DFT results

At the DFT (PBEsol) level, RuCuP (F-43m) shows a cell volume per atom of 13 A^3/atom. According to MACE-MPA-0 (machine-learned potential), KMg2Cd2P3 (R-3m) has a lowest Γ-point phonon frequency excluding acoustic modes (imaginary reported as negative) of 49.23 cm-1.